{"compound": "Tl(0001) on a BaO-terminated BaZrO3(001) (cubic perovskite type) substrate", "method": "r²SCAN+rVV10", "interfacial distance [Å]": 3.01}
{"compound": "Ga(010) on a NaF(001) (rock salt type) substrate", "method": "r²SCAN+rVV10", "interfacial distance [Å]": 3.11}
{"compound": "La(111) on a KBr(001) (rock salt type) substrate", "method": "r²SCAN+rVV10", "interfacial distance [Å]": 3.50}
{"compound": "MoO3/ZrNCl vdW heterojunction", "method": "r²SCAN+rVV10", "interlayer distance [Å]": 2.845, "interfacial dipole step ΔV [eV]": 0.009}